Calculated properties

[HSE06 on r²SCAN geometries] amorphous InGaZnO₄, Ga atom (bonded to 5 O; 3.99 Å from the defect) at an O vacancy holding one H (charge -1; as H on metal; the missing O was bonded to 1 Ga and 2 Zn; nearest metals Ga at 1.7 Å, Zn at 1.9 Å, Zn at 2.1 Å, Ga at 3.2 Å and Ga at 3.6 Å) (remark: such values missed their lab check; a learned potential made the glass; it may ionize in a larger cell; metals trap two of the electrons, and in HSE06 such forms are almost never as stable as charge +1): ⁷¹Ga quadrupole coupling constant (C_Q) = 23.2 MHz